Calculated properties

## Fe2PVO7, (010) film, about 8 Å thick ({11-20} on the underlying hexagonal axes)
DFT (PBEsol) results
valence band maximum below the vacuum level: 5.35 eV

## Cd1 Li1 P1 Se4(1 0 0) surface (I-4), film thickness 9.3 Å
DFT (PBEsol) results
valence band maximum below the vacuum level: 5.75 eV

## Br1 Li1 O2 Po1(0 0 1) surface (P21/m), film thickness 14.3 Å
r2SCAN+D3(BJ)-ATM results
valence band maximum below the vacuum level: 6.00 eV

## Ca2 Mg1 O3(11-20) surface (P-3m1), film thickness 9.7 Å
DFT-LDA results
valence band maximum below the vacuum level: 3.81 eV

## Ag2 Na1 Se2 Tl1(11-20) surface (P-3m1), film thickness 11.1 Å
WC results
valence band maximum below the vacuum level: 4.61 eV

## Mg1 N4 W1 Zn2(1 0 0) surface (I-42m), film thickness 4.7 Å
r2SCAN meta-GGA results
valence band maximum below the vacuum level: 5.52 eV

## Sc2In3N5 (R3m), (11-20) surface, 7.0 Å film
HISS results
valence band maximum below the vacuum level: 5.39 eV

## In1 O8 V2 Y1(1 0 0) surface (I-4m2), film thickness 7.0 Å
HISS results
valence band maximum below the vacuum level: 9.09 eV

## Ag1 Cs3 F4(1 0 0) surface (Immm), film thickness 4.0 Å
r2SCAN meta-GGA results
valence band maximum below the vacuum level: 3.14 eV

## F5 K4 Rb1, (110) thin film, slab thickness ca. 11 Å, Miller indices {321} referred to the underlying cubic lattice
DFT (PBEsol) results
valence band maximum below the vacuum level: 5.39 eV

## Ge1 I2 La2 (R-3m), 2D form, 3 layers thick
HSE06 hybrid DFT results
valence band maximum below the vacuum level: 5.08 eV

## Ir1 O4 Sc1(0 0 1) surface (P21/c), film thickness 7.0 Å
r2SCAN meta-GGA results
valence band maximum below the vacuum level: 5.84 eV

## Cu1 La1 S2(1 0 0) surface (Pnma), film thickness 21.5 Å
DFT (PBEsol) results
valence band maximum below the vacuum level: 4.98 eV

## S2 Sn1 Sr1(0 1 0) surface (P21/m), film thickness 6.2 Å
HSE06 hybrid DFT results
valence band maximum below the vacuum level: 4.73 eV

## I1 S1 Y1 (Pmmn), 2D form, 1 ML
mTASK results
valence band maximum below the vacuum level: 7.26 eV

## Al3 As4 Ga2 P1(11-20) surface (R3m), film thickness 4.0 Å
DFT (PBEsol) results
valence band maximum below the vacuum level: 5.55 eV

## Ca1 S2 Sn1(0 0 1) surface (P4/nmm), film thickness 11.4 Å
HSE06 hybrid DFT results
valence band maximum below the vacuum level: 4.42 eV

## Al2 Ge1 O5(0 0 1) surface (Cmcm), film thickness 4.7 Å
HSE06 hybrid DFT results
valence band maximum below the vacuum level: 6.74 eV

## Ca3HfZr2N6 (C2/m), (100) surface, 7.0 Å film
DFT-LDA results
valence band maximum below the vacuum level: 3.51 eV

## Cr1 F6 Mg1(11-20) surface (P312), film thickness 4.8 Å
r2SCAN meta-GGA results
valence band maximum below the vacuum level: 8.55 eV

## SiAs (silicon monoarsenide), 2D form
HISS+SOC results
valence band maximum below the vacuum level: 6.16 eV

## ZnTiO3 (zinc metatitanate) (Cmc21), (0 1 0) facet, film thickness 13.7 Å
HISS results
valence band maximum below the vacuum level: 7.73 eV

## N3 W1 Y1(0 0 1) surface (C2/c), film thickness 8.7 Å
DFT (PBEsol) results
valence band maximum below the vacuum level: 5.63 eV

## As1 Ga1 Si1 Te1 (P3m1), 2D form, 1 ML
r2SCAN+D4 results
remark: doubtful
valence band maximum below the vacuum level: 5.63 eV